[MACE-MPA-0 (machine-learned potential)] NaTbSe2 (space group No. 166), (11-20) plane strained biaxially by +3%, remaining dimensions unchanged: E_strain = 11.65 meV/atom, average in-plane stress (tensile positive) = 2.216 GPa